DFT results

[rev-vdW-DF2] SiO₂ (amorphous, surface OH: 4.1 nm⁻²), band of the torsion of OH bonded to Si (one mode per cell) at the reacting site before the step O-H* + Hf(NEtMe)4 → O-Hf(NEtMe)3* + HNEtMe, 1.5 nm² cell (remark: such values missed their lab check in r2SCAN+rVV10; one small patch, and a learned potential made the glass; less sure, as it couples to atoms that were held): harmonic vibrational frequency = 508 1/cm
[ωB97M-V//ωB97X-D3(BJ)] gas-phase dissociative electron attachment e⁻ + SiH3(iPr) → SiH2(iPr)⁻ + H (remark: not checked against measurements): 0 K thermochemical limit for the reaction = 2.64 eV
[rev-vdW-DF2 with spin-orbit coupling] a 7-layer stack of MoS2 in AbA BcB CaC AbA BcB CaC AbA stacking, sites lettered from the bottom, anions in capitals (remark: not checked against measurements): average electrostatic potential at the atoms of layer 2 relative to those of layer 1 (layers numbered from the bottom) = -53.0 mV, average electrostatic potential at the atoms of layer 3 relative to those of layer 2 (layers numbered from the bottom) = -63.1 mV, average electrostatic potential at the atoms of layer 4 relative to those of layer 3 (layers numbered from the bottom) = -63.1 mV, average electrostatic potential at the atoms of layer 5 relative to those of layer 4 (layers numbered from the bottom) = -63.1 mV, average electrostatic potential at the atoms of layer 6 relative to those of layer 5 (layers numbered from the bottom) = -63.3 mV, average electrostatic potential at the atoms of layer 7 relative to those of layer 6 (layers numbered from the bottom) = -71.4 mV
[HSE06 (partly with r2SCAN force constants) + T-matrix and Boltzmann transport] boron nitride (F-43m, #216), substitutional F on the N site, neutral (remark: the same calculation in r2SCAN missed its lab check; from a small supercell, whose images affect the defect strongly; rough, as a distortion around the defect is nearly unstable): defect density threshold for 10% suppression of κph at room temperature = 3.5e+18 cm^-3, defect density threshold for 50% suppression of κph at room temperature = 5.2e+19 cm^-3
[HSE06 on r2SCAN geometries] germanium (Fd-3m, #227), Ni substituting for Ge at the 30° Shockley partial, Burgers vector 1/6⟨112⟩, line along ⟨110⟩, glide plane (111), core structure: glide set, with its core atoms paired along the line, one defect per 16.1 Å of line (remark: the same calculation in r2SCAN missed its lab check in Si; an electronic state is unsure): defect–dislocation binding energy at midgap EF, q = -2 at the core and q = -1 in the bulk, positive for attraction = 0.92 eV, defect–dislocation binding energy for q = 0, positive for attraction = 0.92 eV, defect–dislocation binding energy for q = -1, positive for attraction = 0.90 eV, defect–dislocation binding energy for q = -2, positive for attraction = 0.94 eV
[PBE0-D3(BJ)//ωB97X-D3(BJ)] IrCl(OH) → Ir(OH) + Cl (gas phase) (remark: not checked against measurements): D_0 = 4.07 eV
[RPBE//rev-vdW-DF2] NH₂-covered Si-terminated TaSi₂(10-12), 1.53 nm² cell (remark: not checked against measurements): ΔEf per adsorbate at 0.7 nm^-2 vs. NH₃(g) and H₂(g), mean = -0.74 eV, ΔEf per adsorbate at 2.0 nm^-2 vs. NH₃(g) and H₂(g), mean = -0.70 eV, ΔEf per adsorbate at 3.9 nm^-2 vs. NH₃(g) and H₂(g), mean = -0.51 eV
[HSE06] monoclinic hafnium oxide, substitutional Co on the Hf site, charge +2, spin 3/2, about C1 symmetry, nucleus: Hf with 7 O at 2.02 to 2.30 Å, 3.85 Å from the atom with the most spin (remark: a lower, rearranged state exists; the ground state is unsure): spin-up minus spin-down electron count in the atom's Voronoi cell = -0.019 electrons, s contribution to the site's PAW-sphere spin magnetisation = -0.001 electrons, Np↑ − Np↓ in the atom's PAW sphere = -0.001 electrons, integrated d spin density inside the atomic PAW sphere = -0.018 electrons